- reaction AlCpCl2* → AlCpCl* + Cl* on Al-terminated NiAl(100): rev-vdW-DF2 (remark: this method puts whole depositions too far uphill; an adsorbate's ring lies on the surface, and has nearly left its metal) reaction energy (each species adsorbed separately) -0.22 eV
- zinc-blende GaAs (space group F-43m), Si on As's site next to a vacancy of As, net spin 0 μB at charge 0 and 1 μB at charge -1: r2SCAN + one-dimensional multiphonon theory with HSE06 coupling (remark: one charge is never the lowest (negative U); such values missed their lab check badly, and real capture can be far faster) direct multiphonon capture cross-section at 300 K (electron capture at charge 0) 1.3e-16 cm²
- uncovered (110) surface of GeO$_{2}$ with the rutile structure, ordered monolayer of the sulfonic acid C6H6O3S (R-SO3H → RSO3* + H*, R = phenyl, H* on a surface anion), 3.74 molecules per square nanometre, with 2 in the computational cell: optB88-vdW on rev-vdW-DF2 geometries (remark: not checked against measurements; sensitive to the slab's thickness) reaction energy per molecule (from the uncoated surface and the gas, negative if favourable) -2.53 eV
- NbSi$_{2}$ (space group P6$_{2}$22), H$_\text{i}$–V$_\text{Nb}$: RPBE + defect scattering theory (remark: not checked against measurements) residual resistivity in the dilute limit (averaged over directions) 69.3 μΩ cm per at.%
- Mg2 cluster on Ag(111), minimum-energy configuration found, non-reacted with the surface: r2SCAN+rVV10 (remark: this method missed its lab check) binding energy per atom against isolated adatoms (positive if bound) 0.04 eV, energy to detach one atom as an isolated adatom 0.08 eV, energy per atom relative to the bulk metal 0.24 eV, binding energy per atom against free atoms (positive if bound) 1.57 eV
- MgO (space group Fm$\bar{3}$m), As$_\text{i}$ defect, q = -1: HSE06 distance from As to O (the nearest O) 1.78 Å, stretching force constant between As and O (the nearest O) 27.5 eV/Å², distance from As to Mg (the 3 nearest Mg) 2.23 Å, stretching force constant between As and Mg (the 3 nearest Mg) 14.6 eV/Å²
- zinc-blende GaP, Os$_\text{Ga}$ defect, total magnetic moment 1 μB for q = 0 and 2 μB for q = -1: DD-r2SCAN (remark: the spin is unsure; such values missed their lab check) relaxation energy (charge 0, from the geometry of charge -1) 0.18 eV, Huang Rhys factor (charge 0, from the geometry of charge -1) 9.3, effective phonon energy (charge 0, along the 0/-1 configuration coordinate) 17 meV, relaxation energy (charge -1, from the geometry of charge 0) 0.17 eV, Huang Rhys factor (charge -1, from the geometry of charge 0) 9.0, effective phonon energy (charge -1, along the 0/-1 configuration coordinate) 17 meV
- polar orthorhombic (Pca21) HfO2 with Gd on 6.25% of the cation sites and compensating vacancies on 1.56% of the O sites, clamped to the polar phase's (001) plane at -3% biaxial strain, in its own lowest orientation, one quasi-random Hf30Gd2O63 cell: HSE06 on r2SCAN+rVV10 geometries (remark: not checked against measurements; 4f levels left out) highest filled level relative to the polar Pca21 film's (aligned at the anions) -0.15 eV, lowest empty level relative to the polar Pca21 film's (aligned at the anions) -0.07 eV
- gas-phase dissociative electron attachment e⁻ + W(CO)5(NMe3) → W(CO)4(NMe3)⁻ + CO: ωB97M-V//ωB97X-D3(BJ) (remark: not checked against measurements) thermochemical threshold energy at 0 K 0.50 eV
- initially bare ZrN(100), after adsorbing 19.1 O per nm², 0.84 nm² cell: r2SCAN+rVV10 (remark: a rebuilt layer, which a real surface needn't reach; the slab may be too thin) mean Bader charge before the modification (surface Zr bonded to 1 O of the added atoms) 1.91 e, mean Bader charge after the modification (surface Zr bonded to 1 O of the added atoms) 2.40 e, mean length of the intact back bonds to N before the modification (surface Zr bonded to 1 O of the added atoms) 2.288 Å, mean length of the intact back bonds to N after the modification (surface Zr bonded to 1 O of the added atoms) 2.305 Å
- Ir (space group Fm$\bar{3}$m), [1$\bar{1}$2]-oriented step edge on the (110) face, mean for Ir atoms coordinated by 7 atoms within 3.25 Å, non-reconstructed (13 11 $\bar{1}$) vicinal with single-height steps separating terraces of width 13.3 Å: PBEsol outward displacement from the bulk site (normal to the vicinal surface) -0.14 Å, mean change in its bond lengths from the bulk -2.5 %, centre of its occupied d states (relative to the Fermi level) -2.97 eV
- polar orthorhombic (Pca21) ZrO2 with La on 9.38% of the cation sites and V on 9.38% of the cation sites, stress-free, one quasi-random Zr26La3V3O64 cell, uniform polarization reversal with the polar and spacer layers swapping roles: r2SCAN (remark: not checked against measurements; the polar phase is strongly distorted) switching barrier 29.2 meV per formula unit, energy of the reversed state relative to the start, with the dopants left in place 18.6 meV per formula unit, spontaneous polarization (half the charge switched along c) 38.1 μC/cm²
- α-cristobalite SiO$_{2}$(101) slab terminated by 2.4 Me3SiO and 2.4 OH groups per nm² of surface, C atom (in a molecule with no bond to the surface; bonded to 3 H and O; one of 3 alike) of intact adsorbed SiPh(OMe)3, adsorbed at a surface density of 0.61 × 10¹⁴ per cm²: HSE06 ΔSCF on r2SCAN+rVV10 geometries (remark: its lab check passed, but had no case like this; one of several forms of this termination) core-level C 1s binding energy (from the vacuum level of the adsorbate-free surface, calibrated to one measured line) 291.41 eV
- low-density a-InGaZnO$_{4}$ (ρ = 5.24 g/cm³), O atom (bonded to 2 In and 1 Ga; 3.11 Å from the defect) at an O vacancy with one H 2.4 Å away (charge -1; as H on metal; the missing O was bonded to 1 Ga and 2 Zn; the metals nearest to the vacant site are Zn at 1.5 Å, Ga at 1.6 Å, Zn at 1.6 Å, Zn at 3.5 Å and Ga at 3.6 Å): r2SCAN (remark: such values missed their lab check; a learned potential made the glass; metals trap two of the electrons, and in HSE06 such forms are almost never as stable as charge +1) quadrupole coupling C_Q of ¹⁷O 4.31 MHz, field-gradient asymmetry η 0.87
- β-Ga$_{2}$O$_{3}$ (space group C2/m), C$_\text{O}$–Zn$_\text{Ga}$, charge 0, spin 1/2, on the Ga site with 4 O at a mean 1.84 Å and the O site with 3 Ga at a mean 1.87 Å, about C1 symmetry, nucleus: Ga with 4 O at 1.80 to 2.00 Å, 2.8 Å from the atom with the most spin: DD-PBE0 on HSE06 geometries quadrupole coupling eQVzz/h of ⁶⁹Ga 50.0 MHz, net spin on the atom (in its Voronoi cell) 0.012 electrons
- gaseous Te(SMe)2, name: bis(methanethiolato)tellurium: binary-encounter-Bethe (BEB) theory on G0W0 levels//ωB97X-D3(BJ) (remark: not checked against measurements) total electron-impact ionization cross section at 70 eV 20.2 Å², total electron-impact ionization cross section at 100 eV 18.8 Å², total electron-impact ionization cross section at 200 eV 13.9 Å², total electron-impact ionization cross section at 500 eV 7.76 Å², total electron-impact ionization cross section at 1000 eV 4.60 Å²
- Mo (space group Im$\bar{3}$m), Ge randomly substituted for Mo, concentration of 12.0 per 100 host sites: LDA on PBEsol geometries density of states at the Fermi level 0.60 states/(eV atom)
- PdSi (space group Pnma), decohesion between adjacent (101) planes, MnP-type, b < a < c, cleaved between atomic layers 0.85 Å apart, both faces Si-terminated: r2SCAN traction (at a rigid opening of 1.4 Å) 10.3 GPa, traction (at a rigid opening of 1.9 Å) 4.45 GPa, traction (at a rigid opening of 2.6 Å) 1.63 GPa, traction (at a rigid opening of 3.6 Å) 0.46 GPa
- C diffusion along the Σ9 (111)/(-1-15)[1-10] asymmetric tilt grain boundary in fcc Cu: r2SCAN (remark: this method missed its lab check) energy of the substitutional C above the most stable state of C there 0.67 eV
- amorphous indium-gallium oxide (1:2 In:Ga), Ga atom (bonded to 4 O; 3.84 Å from the defect) at an O vacancy holding one H (charge +1; as H on metal; the missing O was bonded to 1 In and 2 Ga; nearest metals Ga at 1.8 Å, Ga at 1.9 Å, In at 2.1 Å, Ga at 3.0 Å and Ga at 3.3 Å): r2SCAN (remark: not checked against measurements; a learned potential made the glass; without the cell's charged background, about 0.2 eV higher per unit of positive charge; with the core hole its sign may differ) initial-state Ga 1s binding-energy shift (relative to its element's mean in the defect-free film) 0.30 eV, initial-state Ga 1s binding-energy shift (relative to the same atom without the defect) 0.17 eV
- Pt adatom on Al(100): transition-state theory on PBEsol with r2SCAN+rVV10's prefactor (remark: the same calculation in r2SCAN+rVV10 missed its lab check on barriers; the adatom is partly embedded, or the surface buckles under it) rate per path of hopping in the easiest direction (25 °C) 1.5e-27 s⁻¹, rate per path of hopping in the easiest direction (100 °C) 1.3e-19 s⁻¹, rate per path of hopping in the easiest direction (250 °C) 1.3e-10 s⁻¹, rate per path of hopping in the easiest direction (400 °C) 1.4e-05 s⁻¹
- O interstitial near the interfaces of a ZrO$_{2}$/SiO$_{2}$/Si(001) gate stack, interface 1: SiO$_{2}$/top Si(001) face, depth into amorphous SiO$_{2}$: 0.9 Å, bonded neighbors: 2 Si (charge +1), 2 Si (charge -2): HSE06 (remark: one site in one model; the defect moves or rebonds away from this site; its depth differs with its charge) net spin moment (charge state -2) 0.00 μB, length of the O atom's shortest bond, to Si (charge state -2) 1.585 Å, intrinsic atomic orbital (IAO) charge of the O atom (charge state -2) -0.92 e
- HfO$_{2}$ (space group Pca2$_{1}$), Mg$_\text{Hf}$–Sc$_\text{Hf}$, 0 charge state, S = 1/2, symmetry close to C1: HSE06 (remark: a lower, rearranged state exists; the electron may be partly the host's own) net spin on all the Hf atoms -0.03 electrons, net spin on all the Mg atoms 0.00 electrons, net spin on all the O atoms 1.03 electrons, net spin on all the Sc atoms 0.00 electrons
- atomic Cl adsorbed on Al/Co-terminated CoAl(110) precovered with 5.5 C$_{2}$H$_{5}$ per nm², lateral cell area: 0.91 nm²: RPBE//rev-vdW-DF2 (remark: the same calculation in rev-vdW-DF2 missed its lab check on clean surfaces; the layer rearranges into a higher form than its reference, and a lower one may exist; the search may have missed a lower arrangement of the layer) adsorption energy (negative if bound) -2.63 eV, change in adsorption energy from the clean surface (positive if weaker) 0.61 eV